r2SCAN meta-GGA run on HfPd2Pt6 intermetallic (space group Immm) finished: total magnetic moment per atom = 0.00 μB/atom
r2SCAN meta-GGA run on magnesium indium oxide (Mg9In2O12) (space group C2/m) finished: total magnetic moment per atom = 0.00 μB/atom
r²SCAN+rVV10 run on FeNiGa4 (space group P4/mmm) finished: total magnetic moment per atom = 0.00 μB/atom
r2SCAN meta-GGA run on barium lanthanum oxide (Ba24LaO25) (space group I4/m) finished: total magnetic moment per atom = 0.00 μB/atom
r²SCAN+rVV10 run on GaP4N7 (space group C2/c) finished: total magnetic moment per atom = 0.00 μB/atom
r²SCAN0 run on NiAs-type barium oxide (space group P63/mmc) finished: total magnetic moment per atom = 0.00 μB/atom
r2SCAN meta-GGA run on lithium scandium zirconium nitride (Li4Sc7Zr10N19) (space group P3m1) finished: total magnetic moment per atom = 0.00 μB/atom
r2SCAN meta-GGA run on La2AlIrO6 (space group P21/c) finished: total magnetic moment per atom = 0.00 μB/atom
optB86b-vdW run on YGeTe (space group P4/nmm) finished: total magnetic moment per atom = 0.00 μB/atom
r2SCAN meta-GGA run on potassium zinc hydride (K2Zn3H8) (space group P4bm) finished: total magnetic moment per atom = 0.00 μB/atom
r²SCAN+rVV10 run on bismuth scandium oxide (BiScO4) (space group Pca21) finished: total magnetic moment per atom = 0.00 μB/atom
r2SCAN meta-GGA run on palladium zirconium nitride (PdZr2N3) (space group P21/m) finished: total magnetic moment per atom = 0.00 μB/atom
r²SCAN+rVV10 run on indium tin telluride (In4SnTe4) (space group Pa-3) finished: total magnetic moment per atom = 0.00 μB/atom
GGA-PBEsol run on scandium tantalum carbide (Sc4Ta3C7) (space group R-3m) finished: total magnetic moment per atom = 0.00 μB/atom
GGA-PBEsol run on strontium thorium hafnium nitride (Sr2Th3Hf5N10) (space group C2/m) finished: total magnetic moment per atom = 0.00 μB/atom
r²SCAN+rVV10 run on Cs7In8Sb8As3Te (space group P21) finished: total magnetic moment per atom = 0.00 μB/atom